1. LaLuV2O6 in Pmc21, temperature: 300: Boltzmann equation in PET-OMat, on a structure that the potential relaxed and DFT didn't share of the lattice thermal conductivity that is tunnelling between modes at 300 K by the Boltzmann equation in a learned potential 19.75 %, share of the heat-carrying phonons' scattering that is by four-phonon collisions at 300 K by the Boltzmann equation in a learned potential 8.5 %, free path beyond which half of the heat is carried at 300 K by the Boltzmann equation in a learned potential 19.8 nm, lattice thermal conductivity along a at 300 K by the Boltzmann equation in a learned potential 2.36 W/(m K), lattice thermal conductivity along b at 300 K by the Boltzmann equation in a learned potential 3.33 W/(m K), lattice thermal conductivity along c at 300 K by the Boltzmann equation in a learned potential 2.98 W/(m K)
2. tetragonal tantalum bismuth oxide (Ta6Bi2O) in #115: r2SCAN+rVV10 shear modulus 55 GPa, Young's modulus 150 GPa
3. rhombohedral ordered MgSe0.75S0.25 (10-17) surface in #160: r2SCAN+rVV10 surface energy 0.69 J/m2
4. Fe5OsBe4Si6 in P4/mmm: GGA-PBEsol density 6.94 g/cm³, energy above competing phases 79 meV/atom, states at Fermi level 0.11 per eV per atom
5. monoclinic barium aluminum antimonide (BaAl2Sb4) in #12: r2SCAN+rVV10 calculated band gap 0.16 eV
6. tetragonal In2TeSe4 in #87: HSE06 hybrid DFT calculated least direct gap 2.21 eV
7. Ho4CSe3 in Cmmm: r2SCAN meta-GGA bulk modulus 93 GPa
8. triclinic KNaSb2Se4 in #1: r2SCAN+rVV10 (remark: without LO-TO splitting) top optical phonon 246 cm-1